Within PBEsol on HSE06 geometries, a C$_{\mathrm{Al}}$-v$_{\mathrm{Al}}$ pair in alpha-Al$_2$O$_3$ (R$\bar{3}$c, #167) (charge +1, spin 3/2, about C1 symmetry, nucleus: Al with 6 O at 1.83 to 1.98 Å, 1.87 Å from the atom with the most spin) (remark: a state with opposed spins is lower; the ground state is unsure) is found to have an aluminum-27 nuclear quadrupole coupling eQV_zz/h of -2.50 MHz and a Voronoi spin population of the atom of -0.004 electrons.
Within rev-vdW-DF2, HCHO(ads) → HCO(ads) + H(ads) on Al-terminated Al$_3$Ta(110) (remark: not checked against measurements) is found to have a reaction energy E$_{rxn}$, non-interacting separate adsorbates of 0.86 eV.
A B$_{\mathrm{Si}}$-H$_{\mathrm{i}}$ pair in diamond cubic Si (Fd$\bar{3}$m, #227) (charge 0, C3v symmetry, local vibrational mode: the 3rd highest of 3) was studied in DFT-r2SCAN, where its mode kinetic energy fraction on the defect B equals 0.67, its kinetic energy distribution (KED) fraction for one silicon atom 1.61 Å from the defect's hydrogen equals 0.08, its maximum kinetic energy distribution (KED) fraction among the 3 silicon atoms 2.07 Å from the defect's boron equals 0.06, its fraction of the mode's kinetic energy on a Si atom 2.07 Å from the defect's B atom (2nd largest fraction among 3 such atoms) equals 0.04, its kinetic energy fraction of the mode localised on the 3rd largest contributor of the 3 Si neighbours at 2.07 Å from the defect B equals 0.04 and its mode kinetic energy fraction on the defect H equals 0.02.
Within LAK on r2SCAN geometries, an O atom (bonded to 3 In and 1 Ga; 3.01 Å from the defect) at an O vacancy holding two H (charge +2; as one H on metal and a hydroxyl; the missing O was bonded to 1 In and 2 Ga; nearest metals Ga at 2.0 Å, In at 2.0 Å, Ga at 2.5 Å, Zn at 3.5 Å and Ga at 3.5 Å) in a-InGaZnO (In:Ga:Zn = 2:3:1) (remark: such values missed their lab check; a learned potential made the glass) is found to have a ¹⁷O C_Q of 1.94 MHz.
Within vdW-DF2, GeCl4 adsorbed on Ru(0001), with a quarter layer of O in hcp hollows (2×2) (coverage 0.99 per nm², intact) (remark: not checked against measurements; at best metastable, as a reacted form is lower in r2SCAN+rVV10) is found to have an adsorption energy (negative if bound) of -0.65 eV.
Within HISS + transition-state theory with a kT/h prefactor, oxygen vacancy (V_O) close to the interface between amorphous ZrO$_2$ and amorphous Al$_2$O$_3$ (1.9 Å into the amorphous Al2O3 from interface 1, total charge +1, reaction: H in the O vacancy → the vacancy + H on a nearby anion) (remark: one path at one site in one model; the reactants have a lower arrangement; not checked against measurements) is found to have a decadic logarithm of the forward rate constant in 1/s, corrected for zero-point energy, at 125 °C of -16.8 and a decadic logarithm of the forward rate constant in 1/s, corrected for zero-point energy, at 400 °C of -4.4.
The IDB* inversion domain boundary on (10$\bar{1}$0) in hexagonal CdS (P6$_3$mc, #186) (ε$_{xx}$ = ε$_{yy}$ = +2%, with x and y in the plane) was studied in PBEsol on r2SCAN geometries (remark: not checked against measurements), where its fault energy per unit area equals 81.3 mJ/m².
Within optB88-vdW//rev-vdW-DF2, Al(CH3)3 adsorbed on Al-terminated θ-CuAl2(001) precovered with 5.5 Cl per nm² (1.46 nm² cell) (remark: the same calculation in rev-vdW-DF2 missed its lab check on clean surfaces; the surface itself rearranges; the layer rearranges into a higher form than its reference, and a lower one may exist) is found to have an adsorption energy E$_{ads}$ (negative = bound) of -0.96 eV.
the gas-phase dissociation Ta(NtBu)F3 → Ta(NtBu)F2 + F was studied in ωB97M-V//ωB97X-D3(BJ) (remark: not checked against measurements), where its bond cleavage energy at 0 K equals 6.48 eV.
An O atom (bonded to 2 Si at 1.61 Å with an angle of 152°; 2.2 Å from the defect's centre; 2.2 Å into the amorphous SiO2 from the interface) at an O vacancy (charge 0; 0.2 Å into the amorphous SiO2 from the interface) in a stack of SiO$_2$/Si(110) stack was studied in r2SCAN ΔSCF on HSE06 geometries (remark: atoms' shifts narrowly missed their lab check; one small model of the interface), where its O 1s core-level shift relative to the same atom in the defect-free structure equals -0.12 eV.
Within r2SCAN on r2SCAN+rVV10 geometries, a C atom (in C3H8N; bonded to 3 H and C) of the adsorbed product of the step Hf(NEtMe)4 → Hf(NEtMe)3* + NEtMe* on bare TiN (100) substrate (adsorbate coverage of 0.86 per nm²) (remark: the product may have lower forms) is found to have a ground-state partial charge on C from Bader analysis of 0.09 e.
the electron-induced heterolytic cleavage TeO$_2$Cl$_2$ → TeO$_2$Cl⁺ + Cl⁻ with isomerization of the cation in the gas phase was studied in ωB97M-V//ωB97X-D3(BJ) (remark: not checked against measurements), where its 0 K thermochemical threshold energy equals 8.03 eV.